Computed values

[DFT-HSE06] dibarium silicate (Ba2SiO4) (Fddd), same cell size and shape as Sr2SiO4: calculated energy band gap = 6.1 eV
[DFT (LDA)] Rb5AuI4 (I4/mmm): Debye temperature from elastic constants = 113.4 K
[DFT-PBEsol] Li2CdSiSe3Te (Cm): polycrystalline shear wave velocity = 1.774 km/s, Debye temperature from elastic constants = 203.1 K
[DFT-r2SCAN] B2PN (I-42d): polycrystalline shear wave velocity = 8.575 km/s, Debye temperature from elastic constants = 1366 K
[DFT-HSE06] AgTaCl6 (R-3), (0001) plane strained biaxially by +0.75%: V/N = 27 A^3/atom
[DFT-r2SCAN] Al4As3Sb (Pmm2): cell length a = 4.102 Å, lattice parameter b = 8.214 Å, cell length c = 5.796 Å, crystallographic density Dx = 3.864 g/cm^3, average nearest-neighbour interatomic distance = 2.487 Å, shortest Al–X distance (X in the first shell) = 2.451 Å
[DFT-HSE06] CdGaSbSe (R3m), (0001) plane strained biaxially by -1%: strain perpendicular to the (0001) plane = 0.581 %
[r²SCAN+SOC] La2AuAg3 (Pmm2): V/N = 25 A^3/atom